Crystal  Space group  Case  Functional  Remark  Result
tetragonal (P42/nmc) ZrO2 co-doped with 6.25 at.% Si and 6.25 at.% Ti (cation basis)  -  stress-free, one quasi-random Zr28Si2Ti2O64 cell  r2SCAN+rVV10  the tetragonal cell is distorted, and is tetragonal only on average; the cell is held, and may deform if free  effective frequency of the polar lattice vibrations 220 cm⁻¹
CH3* on Rh(111) at an acac precoverage of 1.9 nm⁻²  -  1.57 nm² cell, acac: acetylacetonate  rev-vdW-DF2  -  shortest C–Rh bond length between adsorbate and surface 2.09 Å; C-H bond length of the adsorbed species 1.10 Å
Sn substituting for one Co atom at a depth of 0.9 Å in Co/Si-terminated CoSi(100)  -  Sn relaxes off the site  RPBE on rescaled rev-vdW-DF2 geometries  the same calculation in rev-vdW-DF2 missed its lab check on pure metals; the clean slab may be magnetic  substitution energy (Sn taken from solid α-Sn, Co returned to ferromagnetic solid Co) 0.52 eV
clean W(110) surface  -  inhibitor layer of benzotriazole (bound by benzotriazole → C6H5N3*), 1.48 nm² cell  rev-vdW-DF2//r2SCAN+rVV10  r2SCAN+rVV10 missed its lab check on layers' densities and losses; sensitive to the site  saturation density of molecules, until sites are exhausted or further molecules bind over 2.0 eV more weakly than the first 2.0 molecules per nm²
amorphous HfO2 surface with an OH density of 6.7 nm⁻²  -  trichloro(cyclopentadienyl)hafnium adsorbed on a full inhibitor layer of bis(dimethylamino)dimethylsilane (bound by SiMe2(NMe2)2 + H* → SiC4H12N* + C2H7N; 1.7 per nm²), less one molecule per cell,, 1.19 nm² cell  optB88-vdW//r2SCAN+rVV10  not checked against measurements; includes a rearrangement of the surface; one patch of a glass that a learned potential made  molecular adsorption energy (negative if bound) -1.31 eV
amorphous Al2SiO5 network  -  one H2O molecule, at one cell's lowest site, centred 2.09 Å from the nearest atom of the undisturbed glass, closest contact H to O 1.47 Å  r2SCAN+rVV10  not checked against measurements; a learned potential made the glass; bonds of the glass change; for the intact gas, which may also react with the glass  solution energy E_sol (gas-phase reference, negative = bound) -1.04 eV; solution-energy zero-point correction ΔE_ZPE 0.13 eV
zinc-blende InP  F-43m  Cl on P's site, charge +2  DFT-PBEsol  -  on-site IFC of Cl (isotropic) 1.9 eV/Å²
gaseous V(O)H  -  name: hydridooxovanadium  ωB97M-V//ωB97X-D3(BJ)  -  cation relaxation energy (E_relaxed − E_neutral geometry) -0.44 eV; energy of the optimised anion relative to the vertically formed anion -0.09 eV
amorphous MoO3 with 4.1 OH per nm² (a model of molybdenum's native oxide), carrying the product of O-H* + MoO2Cl2 → O-MoO2Cl* + HCl  -  reaction MoO2Cl* + H2 → MoHO2* + HCl, 1.46 nm² cell, gas at 10 Pa  transition-state theory on rev-vdW-DF2//r2SCAN+rVV10  not checked against measurements; an approximate top, which may be no true saddle; one patch of a glass that a learned potential made; the precursor's own reaction is doubtful; with estimated vibrations  Arrhenius parameter Ea for the rate constant from the adsorbed state at 250 °C 1.24 eV; common logarithm of the forward reaction rate coefficient (per second, from the adsorbed state) at 250 °C -2.6; log10 kr (reverse reaction, kr in s⁻¹) at 250 °C 10.0; decadic logarithm of the reaction probability per incident molecule at 250 °C -14.6
low-density amorphous InGaZnO4 (5.24 g/cm³)  -  In atom (bonded to 5 O; 2.59 Å from the defect) at interstitial H (charge -1; as a hydroxyl; nearest metals Zn at 2.5 Å, In at 2.5 Å, In at 2.6 Å, Zn at 2.6 Å and In at 3.6 Å)  HSE06 on r2SCAN geometries  such values missed their lab check, which had only other elements; a learned potential made the glass; metals trap two of the electrons, and in HSE06 such forms are almost never as stable as charge +1; includes a lasting rearrangement of the glass  indium-115 quadrupolar coupling C_Q 193 MHz
acac adlayer/RhAl(110) (Al/Rh termination)  -  1.77 nm² cell, acac: acetylacetonate  rev-vdW-DF2  the surface itself rearranges; at best metastable in rev-vdW-DF2  Φ(θ = 5.1 nm⁻²) 4.02 eV; mean Bader partial charge summed over each adsorbate, at 5.1 adsorbates per square nanometer -0.86 e
Hf_W–V_Se complex in free-standing monolayer 2H-WSe2  -  -  DFT-HSE06  not checked against measurements  pair binding energy (energy released on pairing) for neutral pair from neutral constituents 0.17 eV
alpha-quartz O2Si  -  interstitial carbon atom (C_i), charge -1, spin 1/2, about C1 symmetry  DD-PBE0 on HSE06 geometries  -  combined contribution of all carbon atoms to the net spin magnetisation 0.64 electrons; combined contribution of all oxygen atoms to the net spin magnetisation 0.28 electrons; combined contribution of all silicon atoms to the net spin magnetisation 0.08 electrons
hydrogen-covered germanium (111) surface  -  reaction Si3H8(g) + H* → Si2H5* + SiH4(g) (exchange with a surface group; the molecule's Si atom gives one of its own H atoms to the leaving group, and takes the surface's) at a surface Ge atom, 1.25 nm² cell  transition-state theory on ωB97M-V//r2SCAN+rVV10 with a CCSD(T) cluster correction  not checked against measurements  decadic logarithm of the rate per available site in 1/s, from the gas phase over the barrier, at 1 Torr and 300 °C -11.3; decadic logarithm of the rate per available site in 1/s, from the gas phase over the barrier, at 1 Torr and 400 °C -9.4; decadic logarithm of the rate per available site in 1/s, from the gas phase over the barrier, at 1 Torr and 500 °C -8.0; log k (base 10, s⁻¹) referenced to the adsorbed state, T = 300 °C -3.2; log k (base 10, s⁻¹) referenced to the adsorbed state, T = 400 °C -1.0; log k (base 10, s⁻¹) referenced to the adsorbed state, T = 500 °C 0.7
decomposition of chemisorbed or physisorbed CH3CHC to surface-bound CH2CHC and H on N/Ti-terminated TiN(100)  -  -  rev-vdW-DF2  -  carbon-hydrogen distance in the activated complex (bond being broken) 1.58 Å; absolute value of the transition-state imaginary frequency, frozen slab 859 cm⁻¹; transition-state net Bader charge of the adsorbate -0.25 e; ΔZPE‡ (forward) -0.15 eV
gaseous SiMe2Br⁺  -  singlet, cation of: bromodimethylsilicon  ωB97X-D3(BJ)  -  distance from central Si to ligand C 1.820 Å; Si–Br distance 2.119 Å; Br-Si-C bond angle 118 °; angle between two Si–C bonds 123 °